Calculated properties

When a neutral iridium monovacancy in Sr₂Ir₂O₇ in Fd3̄m (44-atom supercell, elemental reference states) is calculated with r²SCAN (remark: doubtful), the energy of formation is 4.8 eV.
We ran OFR2 on a manganese-on-silicon substitution in Mg₂SiO₄ in Fd3̄m (1 of 8 replaced) and found that its net spin magnetic moment per cell is 2.999 μ_B and its max. atomic spin moment ms is 2.617 μ_B.
We ran r2SCAN+rVV10+SOC on BaTiO₃(001) surface in P2₁/m (12.6 Å thin film) and found that its IP is 5.4 eV.
We ran AM05 on Cd₄HgS₄Se(010) surface in Cm (6.2 Å thin film) and found that its calculated energy band gap is 1.7 eV.
We ran HSE06 on Al₅As₂Sb₃(010) surface in Cm (6.3 Å thin film) and found that its calculated smallest direct gap is 0.950 eV.
When Pb₄CdS₅ in I4/m is calculated with r2SCAN+SOC, the ΔEf is -0.6 eV/atom.
When a 2D slab of AgSb₂Te₄ in R3̄m (1-layer-thick film) is calculated with PBEsol+D3(BJ) (remark: doubtful: it includes the strain energy of another functional's geometry), the ΔEf is 0.0 eV/atom.
When Nb₃Ru(001) surface in Cmcm (4.5 Å thin film) is calculated with PET-OMAD-S (machine-learned potential), the surface energy is 2.3 J m⁻².